Computed values

PBE predicts that half-Heusler HfPtGe has an elastic modulus C44 of 77.52 GPa, a polycrystalline Poisson's ratio ν (Hill average) of 0.321, an isotropic aggregate V_P of 4.285 km/s, a S-wave velocity of the polycrystalline material of 2.199 km/s and a Debye temperature from elastic constants of 272.1 K.
PBEsol predicts that an isolated sheet of TiSn₃S₈ has an electron band mass of 0.42 mₑ.
SevenNet-0 (machine-learned potential) gives magnesium silicon nitride (R3̄m) an energy per atom referenced to the Pna21 structure of 277.3 meV/atom.
PBEsol gives Ba3ZrTi2O9 (Pmm2) (-0.8% uniaxial strain along [010]) an electron band mass of 0.71 mₑ.